DFT results

K4Na2PAs (P-6m2) by HSE06 => calculated smallest direct gap 0.820 eV
P2SSe2 (C2/m) by HSE06+D3(BJ) => calculated band gap 0.63 eV
H2InI3Br2 (P1) by r²SCAN+D4 => calculated band gap 2.82 eV
TeSe2 (Cmmm) by r²SCAN+D3(BJ) => calculated band gap 0.00 eV
MgGaScSe2Te2 (C2) by r2SCAN => volume 31.1 Å³ per atom
Li2BeSiTe4 (I-4) by PET-OMat-S (machine-learned potential) => volume 27.9 Å³ per atom
RbMgAgTe2 (I-4m2), uniaxial strain ∥ [001]: +0.5% by LDA => volume 29.2 Å³ per atom
Ge4Se3S (Cm) by PBEsol => density 4.424 g/cm³, mean distance to the nearest neighbour 2.491 Å, lattice constant a 14.93 Å, lattice constant b 3.604 Å, lattice constant c 10.78 Å, β of the conventional cell 133.6 °
Al2PSb (P3m1), +3% uniaxial strain along [11-20], other dimensions held by PET-OMat-S (machine-learned potential) => energy relative to the unstrained cell 7.121 meV/atom, uniaxial stress, positive in tension 2.939 GPa
Ga2SiTe (I-42d), uniaxial ε_[001] = +2%, ε⊥ = 0 by PBEsol (remark: without LO-TO splitting) => highest zone-center phonon frequency 394 cm⁻¹
CaIr2SiGe (I4mm), biaxial ε∥ = +2%, (100) plane by LAK => density of states within about 0.2 eV of the Fermi level 0.254 states/eV per atom, energy relative to the unstrained cell 11.09 meV/atom, mean in-plane stress, positive in tension 4.716 GPa
Cu2HgSnSe2Te2 (C2) by PBEsol => density of states within about 0.4 eV of the Fermi level 0.154 states/eV per atom, shear modulus (Hill average) 19.97 GPa, Young's modulus (Hill average) 53.60 GPa, Poisson's ratio (Hill average) 0.342, longitudinal speed of sound in a polycrystal 3.527 km/s, transverse speed of sound in a polycrystal 1.729 km/s